Calculated properties

- monoclinic Sn3Ge3S3Te2Se (space group No. 8): HSE (remark: doubtful: it includes the strain energy of another functional's geometry) mixing energy relative to SnGeSTe and SnGeSSe in the R3m structure 0.163 meV atom⁻¹